GaAlO3 (R-3, rhombohedral), interstitial neon atom (Ne_i) | the study of a defect (r²SCAN, against HSE06's band edges) | defect formation energy at mid-gap under the most favorable growth conditions 4.33 eV | formation energy of the interstitial with the Fermi level at midgap, referenced to the pure element 4.33 eV
Sr4WO7 (P21), (001) surface | the study of a molecule's splitting in DFT (r²SCAN, on a path from the gas that only a learned potential relaxed) (remark: on (001)) | r2SCAN E_act for surface dissociation of H2 (gas-phase initial state) 0 eV